Simulation summary

* As$_4$Ga$_8$PSb$_3$ [R3m], neutral Ga vacancy (VGa) (site 5 of 8), 48-atom cell, chemical potentials of the pure elements: PET-OMat-S+D3(BJ) (machine-learned potential) formation energy 1.11 eV
* Hf2ZrRh [P4/mmm], neutral Zr interstitial, 32-atom cell, from the pure elements: DFT-PBEsol formation energy 3.83 eV
* AgIn$_2$Mg$_9$ [P4/mmm], neutral Ag vacancy (VAg), 48-atom cell, chemical potentials of the pure elements: hybrid DFT (HSE06) (remark: doubtful: it includes the strain energy of another functional's geometry) formation energy 1.13 eV
* ZrIr2Zn [Fm-3m], neutral Zn-on-Ir antisite, 32-atom cell, from the pure elements: DFT (LDA) (remark: doubtful: it includes the strain energy of another functional's geometry) formation energy 1.15 eV
* Hf$_5$N$_5$Zr [C2/m], neutral Hf vacancy (VHf) (site 3 of 3), 33-atom cell, chemical potentials of the pure elements: PET-OMat-S (machine-learned potential) formation energy 2.78 eV
* GePd$_3$ [I4/mcm], neutral Ge vacancy (VGe), Ge-rich case, periodic cell with 32 atoms: MS0 (remark: doubtful: it includes the strain energy of another functional's geometry) formation energy 3.25 eV
* NbTaW$_2$ [Pmmm], neutral Ta vacancy (VTa), 32-atom cell, chemical potentials of the pure elements: SOGGA (remark: doubtful: it includes the strain energy of another functional's geometry) formation energy 4.32 eV
* Fe$_2$Ge$_7$Y$_3$ [P2/m], neutral Ge vacancy (VGe) (site 2 of 4), 24-atom cell, chemical potentials of the pure elements: SevenNet-l3i5 (machine-learned potential) formation energy 2.04 eV